amorphous indium gallium zinc oxide with an atomic ratio of In:Ga:Zn = 2:2:1, O atom (bonded to 3 In and 1 Zn; 3.22 Å from the defect) at interstitial H (charge -1; as a hydroxyl; nearest metals Ga at 2.7 Å, In at 2.7 Å, In at 2.8 Å, In at 2.9 Å and In at 3.1 Å) / HSE06 on r2SCAN geometries (remark: such values missed their lab check; a learned potential made the glass; metals trap two of the electrons, and in HSE06 such forms are almost never as stable as charge +1) / ¹⁷O C_Q: -1.64 MHz